[r2SCAN meta-GGA] amorphous gallium zinc oxide with an atomic Ga:Zn ratio of 1:1, H atom (of a hydroxyl; nearest O at 0.973 and 1.93 Å; its O has Zn at 1.97 Å (which has 4 O), Zn at 1.98 Å (4 O), Zn at 2.26 Å (4 O)) at interstitial H (charge -1; as a hydroxyl; nearest metals Zn at 2.5 Å, Ga at 2.6 Å, Zn at 2.6 Å, Zn at 2.6 Å and Zn at 2.6 Å) (remark: such values missed their lab check, which had only other elements; a learned potential made the glass; it may ionize in a larger cell; metals trap two of the electrons, and in HSE06 such forms are almost never as stable as charge +1; includes a lasting rearrangement of the glass): quadrupole coupling C_Q of ²H = 0.266 MHz, field-gradient asymmetry η = 0.03
[transition-state theory on r2SCAN+rVV10] amorphous SiO2 with 4.1 OH per nm², reaction O-H* + SiH3(nBu) → O-SiH2(nBu)* + H2 (SiH3(nBu) = butylsilane), 1.45 nm² cell, gas at 10 Pa (remark: this method missed its lab check on sticking probabilities; one patch of a glass that a learned potential made; the slab has a lower form): log10 of the net rate per site in s⁻¹, ignoring competing reactions (150 °C) = -10.3, log10 of the net rate per site in s⁻¹, ignoring competing reactions (250 °C) = -8.8, log10 of the net rate per site in s⁻¹, ignoring competing reactions (350 °C) = -7.7, log10 of the net rate per site in s⁻¹, ignoring competing reactions (450 °C) = -6.8
[optB86b-vdW on r2SCAN geometries] NNb2 (P-31m), substitutional Al impurity at the Nb site, Δμ_i ≤ 0 and vacancy E_f ≥ 0 as the only bounds on the rich limits, no limits from other compounds (remark: not checked against measurements): solution energy (Nb-rich, Al from bulk Al) = 1.30 eV, solution energy (N-rich, Al from bulk Al) = -0.27 eV
[scalar-relativistic r2SCAN] an isolated pair of neutral F and Cs atoms, lowest electronic state found, relative to the separate atoms (remark: not checked against measurements): interaction energy (0.2 Å apart) = 8861.4 eV, interaction energy (0.25 Å apart) = 5456.4 eV, interaction energy (0.3 Å apart) = 3613.4 eV, interaction energy (0.35 Å apart) = 2520.3 eV, interaction energy (0.4 Å apart) = 1799.4 eV, interaction energy (0.45 Å apart) = 1301.0 eV
[HSE06 hybrid DFT] substitutional nitrogen impurity (N_O) in amorphous Ga2O3 (remark: a learned potential made the glass; not checked against measurements, and a related check on crystals missed; a single hole may be bound too weakly): standard deviation over sites of the transition level (+1/0) = 0.51 eV, standard deviation over sites of the transition level (0/-1) = 0.21 eV, standard deviation over sites of the transition level above valence band (+1/0) = 0.53 eV, standard deviation over sites of the transition level above valence band (0/-1) = 0.23 eV
[DD-PBE0] nitrogen substituting for oxygen in amorphous indium zinc oxide with In:Zn = 5:1, O site originally coordinated by three In atoms at 2.09, 2.10 and 2.16 Å (remark: a learned potential made the glass; not checked against measurements, and a related check on crystals missed; a single hole may be bound too weakly; one site in one model; may include the glass's own relaxation): effective correlation energy U = -1.04 eV
[r2SCAN-D4//ωB97X-D3(BJ)] gaseous BF2Br, name: bromodifluoroborane: adiabatic ionization energy = 11.37 eV
[RPBE//r2SCAN+rVV10] initially bare Al(110), after adsorbing 2.2 I per nm², reaction HI(g) → I(surface) + 1/2 H2(g), 0.90 nm² cell (remark: r2SCAN+rVV10 missed its lab check): mean reaction energy (from zero up to this coverage) = -1.26 eV
[HSE06 at r2SCAN's lattice] cubic Sc2O3 (Ia-3), interstitial H, charge +1, C1 symmetry: bond length H-O (at the defect) = 0.994 Å, distance H···O (to the nearest acceptor that the defect's H faces) = 1.684 Å
[r2SCAN+rVV10] trimethylgallium adsorbed on clean NiAl(110), coverage 1.08 per nm², reacted: split into GaC2H6 (on Ni) and CH3 (on Al and Ni), 1 Ga-C bond opened: net Bader charge on the adsorbate's original atoms = -0.63 e, work function change on adsorption = -0.53 eV
[LAK on r2SCAN geometries] amorphous gallium zinc oxide with an atomic Ga:Zn ratio of 1:5, O atom (bonded to 1 Ga and 2 Zn at 1.81 to 1.93 Å), defect-free quenched configuration #1 (remark: such values missed their lab check; a learned potential made the glass): quadrupole coupling C_Q of ¹⁷O = 3.45 MHz
[r2SCAN + a Boltzmann size-effect model] ordered PtCd0.5Zn0.5 (P4/mmm), (100) single crystal, in-plane transport perpendicular to [010], fully diffuse surface scattering (p = 0) (remark: not checked against measurements; its bulk resistivity comes from a calculation that missed its lab check): square-wire resistivity at 295 K (5 nm wide) = 22.8 μΩ cm, square-wire resistivity at 295 K (10 nm wide) = 12.8 μΩ cm, square-wire resistivity at 295 K (20 nm wide) = 7.73 μΩ cm
[r2SCAN ΔSCF on r2SCAN+rVV10 geometries] O-covered Ir(111) (0.25 ML, fcc sites, 2×2), surface Ir atom (bonded to 9 Ir, and to C and Mo of the adsorbate; 1.0 Å below the adsorbate-free surface's top heavy atom; one of 3 alike) beside reacted Mo(CO)6 (split into C5MoO5 (on Ir and O) and CO (on Ir)), adsorbate coverage of 0.98 per nm² (remark: its lab check passed, but had no case like this; other products may be lower): core-level Ir 4f7/2 binding energy (from the Fermi level, calibrated to one measured line) = 60.69 eV, core-level Ir 4f7/2 binding-energy shift (relative to the substrate's own line) = -0.12 eV, initial-state part of the Ir 4f7/2 shift (relative to the substrate's own line) = -0.33 eV, final-state (screening) part of the Ir 4f7/2 shift (relative to the substrate's own line) = 0.21 eV
[r2SCAN meta-GGA] TiAl3 (I4/mmm), Li migration by the vacancy mechanism, on Al's site, paired with a vacancy of Al: Bader charge of Li (at the transition state) = 0.83 e, magnetic moment of Li (at the transition state) = 0.0 μB, relaxation volume (at the transition state) = 0.5 Å³, shortest Li-Al distance (at the transition state) = 2.63 Å, shortest Li-Ti distance (at the transition state) = 2.87 Å
[r2SCAN ΔSCF on r2SCAN+rVV10 geometries] bare W(110) surface, surface W atom (bonded to H and 10 W, and to B of the adsorbate; level with the adsorbate-free surface's top heavy atom; one of 2 alike) beside reacted B2H6 (split into BH3 (on W), BH2 (on W) and H (on W)), adsorbate coverage of 0.88 per nm² (remark: its lab check passed, but had no case like this; other products may be lower): core-level W 4f7/2 binding energy (from the Fermi level, calibrated to one measured line) = 31.13 eV, core-level W 4f7/2 binding-energy shift (relative to the substrate's own line) = -0.26 eV, initial-state part of the W 4f7/2 shift (relative to the substrate's own line) = -0.18 eV, final-state (screening) part of the W 4f7/2 shift (relative to the substrate's own line) = -0.08 eV
[r2SCAN+rVV10] Si(001)-2×1 with adsorbed H on all spectator sites, gain peak (mostly the Si-H stretch of SiH bonded to Ge and two Si) in the infrared difference spectrum (after less before, reacting groups only, field normal to the surface, 20 cm-1 line width) of the step GeH4(g) → GeH3* + H* (at the two atoms of one dimer (bare Si and bare Ge)), A_cell = 2.4 nm² (remark: the product may have lower forms): harmonic wavenumber = 2154 cm-1
[r2SCAN + a Boltzmann size-effect model] L12 HfIr3, (111) single crystal, in-plane transport perpendicular to [10-1], fully diffuse surface scattering (p = 0) (remark: not checked against measurements; its bulk resistivity comes from a calculation that missed its lab check): thin-film resistivity at 295 K (5 nm thick) = 19.1 μΩ cm, thin-film resistivity at 295 K (10 nm thick) = 15.0 μΩ cm, thin-film resistivity at 295 K (20 nm thick) = 12.7 μΩ cm
[r2SCAN-D4//ωB97X-D3(BJ)] gas-phase protolysis Ni(CH2CHCH2)Cp + HCl → Ni(CH2CHCH2)Cl + CpH (remark: the same calculation in ωB97M-V missed its lab check on transition metals' reaction enthalpies): reaction enthalpy at 298 K = 57.3 kJ/mol
[r2SCAN meta-GGA] tetragonal PbTiO3 (P4mm), interstitial Mo: distance from the Mo atom to its nearest neighbour, O (charge +6) = 1.92 Å, distance from the Mo atom to its nearest neighbour, O (charge +5) = 1.93 Å, distance from the Mo atom to its nearest neighbour, O (charge +4) = 1.97 Å, distance from the Mo atom to its nearest neighbour, O (charge +2) = 2.03 Å
[PBEsol (partly with r2SCAN force constants) + T-matrix and Boltzmann transport] wurtzite GaN, substitutional Li impurity at the Ga site, defect charge -2, conc. 1E20 cm-3, w/o free-carrier scattering, directional avg. (remark: the same calculation in r2SCAN missed its lab check on dopants that give free carriers; the defect's scattering is probably a little low): lattice thermal conductivity at 300 K (with only the defect's force-constant change) = 122 W/(m K)
[r2SCAN-D4//ωB97X-D3(BJ)] pre-reaction complex of the gas-phase reaction MoOF4 + B(OH)(OSiH3)2 → Mo(OB(OSiH3)2)(OH)F4, singlet; second reactant: a molecular model of boron's hydroxyl; surface modeled: silica (remark: not checked against measurements): enthalpy at 298 K relative to the separated reactants = -56.5 kJ/mol
[r2SCAN+rVV10] HfO2:Ce (Pca2₁, Ce on 6.25% of cation sites), (001)-oriented film at 0% biaxial strain, single Hf30Ce2O64 special quasirandom structure: mean Born effective charge of Ce = 5.46 e, mean Born effective charge of Hf = 5.24 e, mean Born effective charge of O = -2.63 e
[RPBE-D3//r2SCAN+rVV10] hexafluoroacetylacetone (enol) adsorbed on bare α-MoO3(010), non-dissociative adsorption, θ = 0.77 nm⁻² (remark: not checked against measurements): adsorption energy (negative if bound) = -0.27 eV
[RPBE//rev-vdW-DF2] CC(CF3)O* on Ru(0001) (remark: the same calculation in rev-vdW-DF2 missed its lab check): formation energy (against CH4(g), H2O(g), HF(g) and H2(g)) = 6.43 eV